{"formula": "tetragonal Sr5Ca4Mg", "sg": "No. 123", "xc": "DFT (r2SCAN)", "mean Bader charge on strontium atoms [e]": 0.90, "mean Bader charge on calcium atoms [e]": -0.73, "mean Bader charge on magnesium atoms [e]": -1.55}
{"formula": "tetragonal FeBe12", "sg": "No. 139", "xc": "DFT (r2SCAN)", "Vzz(Fe) [×10²¹ V/m²]": -2.51, "EFG asymmetry (Fe)": 0.00}
{"formula": "monoclinic VP5O15", "sg": "No. 7", "xc": "r2SCAN+rVV10", "mean Bader charge on vanadium atoms [e]": 2.34, "mean Bader charge on phosphorus atoms [e]": 3.87, "mean Bader charge on oxygen atoms [e]": -1.45}
{"formula": "Ti2Al", "sg": "Pnma", "xc": "DFT (r2SCAN)", "mean Bader charge on titanium atoms [e]": 0.59, "mean Bader charge on aluminum atoms [e]": -1.17}